Relaxed structures from a DFT study of As on Si's site next to S on O's site in SiO2 (P3221)

They can include metastable forms, forms that only their symmetry keeps from distorting, and reference structures, such as a clean host or a free molecule. Many lattices were held, and may come from another functional. Learned potentials proposed many of the starting structures, and made any amorphous part.

A supercell with the defect (1 As, 95 O, 1 S and 47 Si atoms, net moment 1 μB), relaxed in HSE06:
144
Lattice="-12.2981 4.2602 0 -2.4596 -12.7805 0 7.3788 4.2602 10.8321" pbc="T T T"
Si -6.051 -10.512 0.019
Si -8.542 -6.276 0.029
As -13.236 -6.23 0.003
Si -6.055 -2.054 0.002
Si -8.497 2.248 0.05
O -4.546 -10.306 0.567
O -2.151 -6.042 0.624
O -9.486 -1.782 0.63
O -4.599 -1.83 0.643
O -12.033 2.461 0.611
O -7.091 -6.027 0.674
O -7.046 2.489 0.697
O -11.933 -5.536 1.016
O -4.623 -6.738 1.144
O -2.154 -2.623 1.112
O -9.566 -6.746 1.184
O -7.049 -2.553 1.17
O -11.952 -2.427 1.169
O -9.547 1.782 1.18
O -2.044 -10.881 1.303
O -4.555 1.868 1.251
Si -3.575 -10.708 1.793
Si -6.064 -6.505 1.819
Si -1.127 -6.517 1.778
Si -8.497 -2.263 1.81
Si -3.576 -2.298 1.798
Si -11.022 2.011 1.785
Si -6.031 2.05 1.867
Si -10.938 -6.415 1.961
O -1.554 -7.944 2.388
O -11.591 -7.813 2.426
O -1.622 0.691 2.445
O -6.566 -7.88 2.49
O -9.03 -3.62 2.496
O -4.091 -3.636 2.53
O 0.774 -3.624 2.452
O -6.509 0.655 2.509
O -3.601 -9.55 2.917
O -1.109 -5.395 2.942
O -8.408 -1.112 2.936
O -3.462 -1.116 2.889
O 1.33 -1.102 2.918
O -5.996 -5.375 2.967
O -6.031 3.197 3.004
O -10.704 -5.495 3.256
Si -2.558 -8.483 3.525
Si -5.08 -4.243 3.649
Si -0.187 -4.246 3.589
Si -7.494 0.023 3.619
Si -2.573 0.038 3.571
Si -10.037 4.288 3.584
Si -7.519 -8.473 3.65
Si -9.862 -4.216 3.741
O -3.379 -7.205 4.035
O -1.124 -3.1 4.227
O -3.54 1.146 4.227
O -8.456 1.157 4.234
O -8.405 -7.299 4.308
O -10.851 -3.094 4.326
O -6.024 -3.089 4.251
O 1.308 1.132 4.262
O -1.731 -9.136 4.746
O -1.654 -0.585 4.74
O -9.082 3.646 4.72
O 0.722 -4.866 4.767
O -6.596 -0.6 4.803
O -4.15 3.634 4.797
O -4.227 -4.882 4.864
O -8.867 -4.749 4.895
Si -3.628 -6.302 5.334
Si -6.148 -2.008 5.441
Si -1.175 -1.976 5.386
Si -3.647 2.236 5.415
Si -8.565 2.275 5.391
Si 1.25 2.268 5.403
Si -8.489 -6.2 5.491
Si 1.251 -6.218 5.452
O 0.273 -1.758 6.049
O 2.712 2.5 6.027
O -7.128 2.523 6.081
O -2.211 2.47 6.1
O -4.67 -7.143 6.233
O -7.057 -6.037 6.205
O -2.278 -6.018 6.156
O -4.725 -1.811 6.166
O -9.65 -1.627 6.172
O 0.205 -6.761 6.549
O -7.242 -2.517 6.5
O 2.718 -2.506 6.532
O -2.2 -2.448 6.533
O -4.682 1.703 6.533
O 0.263 1.784 6.582
O -7.117 6.092 6.578
Si -5.972 -6.809 7.106
Si -3.629 -2.282 7.243
Si 1.276 -2.271 7.202
Si -6.122 1.951 7.207
Si -1.186 1.993 7.245
Si 3.706 2.008 7.194
Si -1.217 -6.529 7.256
Si -8.633 -2.247 7.258
O -4.158 4.642 7.732
O 3.052 -7.881 7.849
O 0.739 -3.644 7.85
O -6.654 0.557 7.816
O 3.223 0.602 7.818
O -1.696 -7.924 7.896
O -4.014 -3.707 7.884
O -1.68 0.594 7.875
O -5.488 -5.875 8.307
O -1.099 -5.42 8.422
O -3.552 -1.179 8.425
O 1.374 -1.167 8.375
O -6.027 3.003 8.431
O -1.106 3.101 8.419
O 3.693 3.109 8.373
O 3.822 -5.443 8.464
Si -4.939 -4.507 8.927
Si 2.183 -8.557 9.034
Si -0.153 -4.273 9.039
Si -7.546 -0.005 9.039
Si -2.604 -0.026 9.042
Si 2.314 -0.02 8.999
Si -5.057 4.163 8.986
Si -0.145 4.222 9.068
S -6.727 -3.553 9.355
O -5.948 5.362 9.587
O -1.086 -3.151 9.718
O 3.81 -3.114 9.65
O -3.534 1.117 9.684
O 1.372 1.106 9.657
O 1.285 -7.431 9.751
O -1.044 5.366 9.75
O -4.078 3.629 10.149
O -4.05 -4.871 10.225
O 0.827 -4.885 10.166
O -1.661 -0.64 10.194
O 3.269 -0.615 10.157
O 5.576 3.527 10.152
O 0.806 3.592 10.205
O -6.57 -0.485 10.256
Si 3.768 -1.997 10.816
Si 6.202 2.182 10.779
Si -3.569 2.259 10.824
